DFT results

KLiRu2O8 (C2/m), 99Ru Mössbauer spectrum by DFT (r2SCAN) → δ_IS (Ru, rel. to Ru metal) 0.76 mm/s, nuclear quadrupole coupling constant of ruthenium -0.36 mm/s, V_zz(Ru) -4.67 ×10²¹ V/m², η of the EFG at Ru 0.02
LiSrRu2O8 (No. 12), Ru-99 Moessbauer spectrometry by DFT (r2SCAN) → δ_IS (Ru, rel. to Ru metal) 0.61 mm/s, nuclear quadrupole coupling constant of ruthenium -0.22 mm/s, V_zz(Ru) -2.90 ×10²¹ V/m², η of the EFG at Ru 0.38
Ru2GaGe (P4/mmm), 99Ru Mössbauer spectrum by DFT (r2SCAN) → δ_IS (Ru, rel. to Ru metal) -0.62 mm/s, nuclear quadrupole coupling constant of ruthenium -0.01 mm/s, V_zz(Ru) -0.178 ×10²¹ V/m², η of the EFG at Ru 0.00
HfVRu2 (No. 225), Ru-99 Moessbauer spectrometry by DFT (r2SCAN) → δ_IS (Ru, rel. to Ru metal) -0.06 mm/s, nuclear quadrupole coupling constant of ruthenium -0.15 mm/s, V_zz(Ru) -1.95 ×10²¹ V/m², η of the EFG at Ru 0.13
h-ZrRuP (No. 189), Ru-99 Moessbauer spectrometry by DFT (r2SCAN) → δ_IS (Ru, rel. to Ru metal) -0.41 mm/s, nuclear quadrupole coupling constant of ruthenium -0.29 mm/s, V_zz(Ru) -3.73 ×10²¹ V/m², η of the EFG at Ru 0.63
MgRu2Sn2 (No. 127), Ru-99 Moessbauer spectrometry by DFT (r2SCAN) → δ_IS (Ru, rel. to Ru metal) -0.65 mm/s, nuclear quadrupole coupling constant of ruthenium -0.18 mm/s, V_zz(Ru) -2.35 ×10²¹ V/m², η of the EFG at Ru 0.66
Y2Ru2Sn2C (No. 12), Ru-99 Moessbauer spectrometry by DFT (r2SCAN) → δ_IS (Ru, rel. to Ru metal) -0.25 mm/s, nuclear quadrupole coupling constant of ruthenium 0.25 mm/s, V_zz(Ru) 3.20 ×10²¹ V/m², η of the EFG at Ru 0.56
CeRuB2 (No. 62), Ru-99 Moessbauer spectrometry by DFT (r2SCAN) → δ_IS (Ru, rel. to Ru metal) -0.20 mm/s, nuclear quadrupole coupling constant of ruthenium 0.65 mm/s, V_zz(Ru) 8.39 ×10²¹ V/m², η of the EFG at Ru 0.42
NaAgRuF6 (No. 163), Ru-99 Moessbauer spectrometry by DFT (r2SCAN) → δ_IS (Ru, rel. to Ru metal) -0.37 mm/s, nuclear quadrupole coupling constant of ruthenium 1.90 mm/s, V_zz(Ru) 24.6 ×10²¹ V/m², η of the EFG at Ru 0.11
YbPuRu2 (No. 166), Ru-99 Moessbauer spectrometry by DFT (r2SCAN) → δ_IS (Ru, rel. to Ru metal) -0.25 mm/s, nuclear quadrupole coupling constant of ruthenium 1.10 mm/s, V_zz(Ru) 14.2 ×10²¹ V/m², η of the EFG at Ru 0.00
Sc3Ru2Sn (No. 123), Ru-99 Moessbauer spectrometry by DFT (r2SCAN) → δ_IS (Ru, rel. to Ru metal) -0.15 mm/s, nuclear quadrupole coupling constant of ruthenium 0.27 mm/s, V_zz(Ru) 3.48 ×10²¹ V/m², η of the EFG at Ru 0.00
C5H18Cl3N5O3RuS (No. 4), Ru-99 Moessbauer spectrometry by r²SCAN+rVV10 → δ_IS (Ru, rel. to Ru metal) -0.40 mm/s, nuclear quadrupole coupling constant of ruthenium -0.73 mm/s, V_zz(Ru) -9.45 ×10²¹ V/m², η of the EFG at Ru 0.90
Mg2RuH4 (No. 63), Ru-99 Moessbauer spectrometry by DFT (r2SCAN) → δ_IS (Ru, rel. to Ru metal) -0.30 mm/s, nuclear quadrupole coupling constant of ruthenium -0.24 mm/s, V_zz(Ru) -3.09 ×10²¹ V/m², η of the EFG at Ru 0.82
CaLaY2Ru (P4/mmm), 99Ru Mössbauer spectrum by DFT (r2SCAN) → δ_IS (Ru, rel. to Ru metal) 0.44 mm/s, nuclear quadrupole coupling constant of ruthenium 0.09 mm/s, V_zz(Ru) 1.15 ×10²¹ V/m², η of the EFG at Ru 0.00
Cr2RuIr5 (No. 38), Ru-99 Moessbauer spectrometry by DFT (r2SCAN) → δ_IS (Ru, rel. to Ru metal) -0.08 mm/s, nuclear quadrupole coupling constant of ruthenium 0.14 mm/s, V_zz(Ru) 1.79 ×10²¹ V/m², η of the EFG at Ru 0.99
BaCoRuAs2 (No. 119), Ru-99 Moessbauer spectrometry by DFT (r2SCAN) → δ_IS (Ru, rel. to Ru metal) -0.41 mm/s, nuclear quadrupole coupling constant of ruthenium 0.11 mm/s, V_zz(Ru) 1.37 ×10²¹ V/m², η of the EFG at Ru 0.00
RuIrZnGa (No. 216), Ru-99 Moessbauer spectrometry by DFT (r2SCAN) → δ_IS (Ru, rel. to Ru metal) -0.65 mm/s, nuclear quadrupole coupling constant of ruthenium 0.00 mm/s
CoRuSi (No. 129), Ru-99 Moessbauer spectrometry by DFT (r2SCAN) → δ_IS (Ru, rel. to Ru metal) -0.49 mm/s, nuclear quadrupole coupling constant of ruthenium -0.74 mm/s, V_zz(Ru) -9.53 ×10²¹ V/m², η of the EFG at Ru 0.00
BaRuRhP2 (No. 119), Ru-99 Moessbauer spectrometry by DFT (r2SCAN) → δ_IS (Ru, rel. to Ru metal) -0.38 mm/s, nuclear quadrupole coupling constant of ruthenium 0.11 mm/s, V_zz(Ru) 1.41 ×10²¹ V/m², η of the EFG at Ru 0.00
Rb3KRu2O8 (No. 164), Ru-99 Moessbauer spectrometry by DFT (r2SCAN) → δ_IS (Ru, rel. to Ru metal) 0.46 mm/s, nuclear quadrupole coupling constant of ruthenium 0.06 mm/s, V_zz(Ru) 0.80 ×10²¹ V/m², η of the EFG at Ru 0.01
Ba3Ru2O7 (No. 139), Ru-99 Moessbauer spectrometry by DFT (r2SCAN) → δ_IS (Ru, rel. to Ru metal) -0.38 mm/s, nuclear quadrupole coupling constant of ruthenium -0.18 mm/s, V_zz(Ru) -2.36 ×10²¹ V/m², η of the EFG at Ru 0.00
Sr2Pb2Cu2RuO8Cl (No. 123), Ru-99 Moessbauer spectrometry by DFT (r2SCAN) → δ_IS (Ru, rel. to Ru metal) 0.00 mm/s, nuclear quadrupole coupling constant of ruthenium -1.19 mm/s, V_zz(Ru) -15.3 ×10²¹ V/m², η of the EFG at Ru 0.00
RuAu5Zn6 (No. 65), Ru-99 Moessbauer spectrometry by DFT (r2SCAN) → δ_IS (Ru, rel. to Ru metal) -0.71 mm/s, nuclear quadrupole coupling constant of ruthenium 0.26 mm/s, V_zz(Ru) 3.36 ×10²¹ V/m², η of the EFG at Ru 0.84
La8RuSn2 (C2/m), 99Ru Mössbauer spectrum by DFT (r2SCAN) → δ_IS (Ru, rel. to Ru metal) 0.11 mm/s, nuclear quadrupole coupling constant of ruthenium 1.01 mm/s, V_zz(Ru) 13.0 ×10²¹ V/m², η of the EFG at Ru 0.98